Formula & Symmetry & System & Functional & Remark & Vertical optical emission energy, defect to valence band, charge 0 before capture [eV] & Vertical valence-band-to-defect transition energy, initial charge +1 [eV] \\
\hline
monoclinic HfO2 & P21/c & interstitial Hf, net spin 1 μB at charge +1 and 0 μB at charge 0, in a metastable form at charge +1 & DFT-HSE06 & the host also self-traps holes; such energies were too low in their lab check & 3.88 & 5.36 \\